| Crystal | Case | Method | Remark | Quadrupole coupling C_Q of ¹¹⁵In [MHz] | Field-gradient asymmetry η |
|---|---|---|---|---|---|
| amorphous InGaZnO4 of low density (4.75 g/cm³) | In atom (bonded to 5 O; to 6 O without the defect; 2.62 Å from the defect) at an O vacancy holding one H (charge -1; as H on metal; the missing O was bonded to 2 In, 1 Ga and 1 Zn; nearest metals Ga at 1.7 Å, Zn at 2.6 Å, In at 2.6 Å, In at 3.0 Å and Zn at 3.4 Å) | r²SCAN | such values missed their lab check, which had only other elements; a learned potential made the glass; it may ionize in a larger cell; metals trap two of the electrons, and in HSE06 such forms are almost never as stable as charge +1; includes a lasting rearrangement of the glass | 252 | 0.04 |